Formula & Symmetry & System & Method & Electron affinity (EA) [eV] \\
\hline
Mg2ZnO3 & P-3m1 & (10-11) surface, ending in half a plane of Zn over O, from the bulk band edges & r²SCAN & 1.40 \\